PbTeWO6 (P3, #143) by DFT-r2SCAN (remark: doubtful: two programs disagree under PBEsol) -> mean distance to the nearest neighbour 1.911 Å
chalcopyrite CuBS2, applied [110]–[001] shear of +3.38% by DFT-HSE06 -> mean distance to the nearest neighbour 2.018 Å, shortest distance from S to its first shell of neighbours 1.923 Å, longest distance from S to its first shell of neighbours 1.954 Å
NaAgTlAlS4 (I-4), on the lattice of CuAgTlAlS4 by DFT-HSE06 -> mean distance to the nearest neighbour 2.318 Å, mean distance from the Na site to its 4 nearest neighbours 2.542 Å
Nb2Ni7 (C2/m), +4.5% shear strain between [100] and [010] by DFT-r2SCAN -> mean distance to the nearest neighbour 2.364 Å, shortest distance from Nb to its first shell of neighbours 2.585 Å, longest distance from Nb to its first shell of neighbours 3.337 Å
MnRh2Cd4 (P4/mmm, #123), constrained to the MnRh2Ga4 lattice by DFT-r2SCAN -> mean distance to the nearest neighbour 2.553 Å, mean distance from the Cd site to its 12 nearest neighbours 2.780 Å
Sr2Sc2O5 (P4/mmm), -2.25% biaxial strain in the (100) plane, other dimensions held by DFT-HSE06 -> mean distance to the nearest neighbour 2.146 Å, shortest distance from Sc to its first shell of neighbours 1.930 Å, longest distance from Sc to its first shell of neighbours 2.048 Å
ZrCoNiCu (Pmmm), on the lattice of TiCoNiCu by DFT-PBEsol -> mean distance to the nearest neighbour 2.460 Å, mean distance from the Zr site to its 12 nearest neighbours 2.535 Å
PbO (Fm-3m), on the lattice of BaO by DFT-r2SCAN -> mean distance to the nearest neighbour 2.771 Å, mean distance from the Pb site to its 6 nearest neighbours 2.771 Å
CdZrO3 (Pnma, #62), constrained to the CaZrO3 lattice by DFT-PBEsol -> mean distance to the nearest neighbour 2.139 Å, mean distance from the Cd site to its 8 nearest neighbours 2.542 Å
HfRh (P4/mmm, #123), constrained to the TiRh lattice by DFT-r2SCAN -> mean distance to the nearest neighbour 2.688 Å, mean distance from the Hf site to its 12 nearest neighbours 2.771 Å
PbSiO4 (F-43m), on the lattice of SnSiO4 by DFT-HSE06 -> mean distance to the nearest neighbour 1.634 Å, mean distance from the Pb site to its 4 nearest neighbours 1.931 Å
TaRu (P4/nmm, #129) by DFT-r2SCAN -> mean distance to the nearest neighbour 2.623 Å, lattice constant a 3.154 Å, lattice constant c 6.438 Å, mean distance from the Ru site to its 14 nearest neighbours 2.939 Å
Co2Sn3Pb (Fmm2, #42), constrained to the Rh2Sn3Pb lattice by DFT-r2SCAN -> mean distance to the nearest neighbour 2.782 Å, mean distance from the Co site to its 10 nearest neighbours 2.828 Å
Ta3In2Te6 (R32, #155), constrained to the Ta3In2Se6 lattice by DFT-PBEsol -> mean distance to the nearest neighbour 2.760 Å, mean distance from the Te site to its 3 nearest neighbours 2.715 Å
Sn8Se5STe2 (F222, #22), constrained to the Pb8Se5STe2 lattice by DFT-r2SCAN -> mean distance to the nearest neighbour 2.961 Å, mean distance from the Sn site to its 6 nearest neighbours 3.130 Å
La2Sn2O7 (Fd-3m, #227), applied [001]–[110] shear of +2.25% by DFT-HSE06 -> mean distance to the nearest neighbour 2.136 Å, shortest distance from La to its first shell of neighbours 2.307 Å, longest distance from La to its first shell of neighbours 2.652 Å